Calculated properties

Crystal & Symmetry & Case & Method & ε(+1/0) − E$_v$ [eV] & E$_c$ − ε(+1/0) [eV] & ε(0/−1) − E$_v$ [eV] & E$_c$ − ε(0/−1) [eV] \\
\hline
Al$_2$(CN$_2$)$_3$ & #167 & Ti$_{Al}$ center & HSE06 & 1.86 & 2.32 & 3.88 & 0.29 \\
Sr$_3$B$_2$S$_6$ & #15 & Si$_{B}$ center & HSE06 & 1.85 & 1.45 & 2.20 & 1.10 \\